Calculated properties

1. TiSnPt2S8 (P3m1, no. 156), neutral interstitial tin (Sn_i), 36 atoms per supercell: r2SCAN+rVV10 (remark: doubtful: the moment doesn't fit the electron count, so bands are partly filled on this k-mesh) M_tot per cell 1.625 Bohr magnetons, largest local magnetic moment (spin contribution) 0.457 Bohr magnetons
2. InAl4N5 (Imm2, no. 44), neutral indium vacancy (VIn), 50 atoms per supercell: r²SCAN M_tot per cell 3 Bohr magnetons, largest local magnetic moment (spin contribution) 0.610 Bohr magnetons
3. AlICl6 (P21, no. 4), tellurium substituting for chlorine (TeCl) (site 6 of 6), sublattice concentration 1/24: PBEsol+SOC M_tot per cell 0.950 Bohr magnetons, largest local magnetic moment (spin contribution) 0.401 Bohr magnetons, largest magnitude of the atomic orbital moment μ_L 0.038 Bohr magnetons
4. YSc4In3N8 (P2/m, no. 10), neutral scandium vacancy (VSc) (site 2 of 2), 32 atoms per supercell: GGA-PBEsol (remark: doubtful: the moment doesn't fit the electron count, so bands are partly filled on this k-mesh) M_tot per cell 0.828 Bohr magnetons, largest local magnetic moment (spin contribution) 0.086 Bohr magnetons
5. Cs3SO4F (P-43m), Se substituting for F, 1 in 4: r2SCAN+D4 M_tot per cell 1 Bohr magnetons
6. Mg3Se2Te (Cc, no. 9), arsenic substituting for tellurium (AsTe), sublattice concentration 1/8: BEEF-vdW M_tot per cell 1 Bohr magnetons, largest local magnetic moment (spin contribution) 0.287 Bohr magnetons
7. BaRhSbO6 (P312, no. 149), sulfur substituting for oxygen (SO), with 5.56% sulfur: optB88-vdW M_tot per cell 6 Bohr magnetons, largest local magnetic moment (spin contribution) 0.972 Bohr magnetons
8. CsLi2BiBr6 (R-3, no. 148), germanium substituting for bismuth (GeBi), sublattice concentration 1/4: GGA-PBEsol M_tot per cell 1 Bohr magnetons, largest local magnetic moment (spin contribution) 0.234 Bohr magnetons
9. AlPSiS, neutral Si-on-Al antisite in a sheet, 48-atom cell: GAM (remark: doubtful) M_tot per cell 0.395 Bohr magnetons, largest local magnetic moment (spin contribution) 0.010 Bohr magnetons
10. AgGeAsO5 (C2/c, no. 15), neutral silver vacancy (VAg), 32 atoms per supercell: HSE06 M_tot per cell 1 Bohr magnetons
11. Sc3InAl4N8 (Pm, no. 6), oxygen substituting for nitrogen (ON) (site 3 of 8), with 6.25% oxygen: GGA-PBEsol (remark: doubtful) M_tot per cell 0.165 Bohr magnetons, largest local magnetic moment (spin contribution) 0.017 Bohr magnetons
12. IrAsTe (Pmn21), neutral Ir-on-Te antisite, 24-atom cell: rSCAN (remark: doubtful: the moment doesn't fit the electron count, so bands are partly filled on this k-mesh) M_tot per cell 0.857 Bohr magnetons, largest local magnetic moment (spin contribution) 0.405 Bohr magnetons
13. Ba2ThAg2Se5 (C2/m, no. 12), lanthanum substituting for barium (LaBa), sublattice concentration 1/6: BEEF-vdW (remark: doubtful) M_tot per cell 0.499 Bohr magnetons, largest local magnetic moment (spin contribution) 0.083 Bohr magnetons
14. HfO2 (Pca21), Y substituting for Hf, 6.25% Y: r2SCAN+D3(BJ) M_tot per cell 0.998 Bohr magnetons, largest local magnetic moment (spin contribution) 0.102 Bohr magnetons
15. Li2PdBr6 (P-31m, no. 162), neutral bromine vacancy (VBr), 27 atoms per supercell: rVV10 M_tot per cell 1 Bohr magnetons, largest local magnetic moment (spin contribution) 0.398 Bohr magnetons
16. Ag2GaAlO4 (I-4, no. 82), neutral silver vacancy (VAg) (site 2 of 2), 32 atoms per supercell: r²SCAN M_tot per cell 1 Bohr magnetons, largest local magnetic moment (spin contribution) 0.090 Bohr magnetons